Computed values

formula; case; method; remark; summed infrared intensity of their stretches (after the step, field normal to the surface) [km/mol]
OH-terminated α-cristobalite SiO₂(101) with 4.9 single Si-OH groups per nm²; those unreacted O-H bonds that were held in place (3 per cell) around the step O-SiMe3* + MoO2Cl2 → O-MoO2Cl* + SiMe3Cl (earlier: SiMe3(NMe2) binds at O-H and loses NMe2 as HNMe2), slab model with a cell area of 1.6 nm²; finite-field PBEsol; "not checked against measurements; the product may have lower forms; each bond is taken as a local mode"; 30